oxygen vacancy with incorporated hydrogen near the interface between amorphous ZrO2 and the amorphous Al2O3 beneath it, 1.8 Å deep in a-ZrO2, measured from interface 1
functional: TASK
remark: one site in one model; the passivant doesn't stay bonded at the defect; its depth differs with its charge; the same calculation in HSE06 missed its lab check
+3/+1 trap level above the valence band edge of amorphous ZrO2: 2.34 eV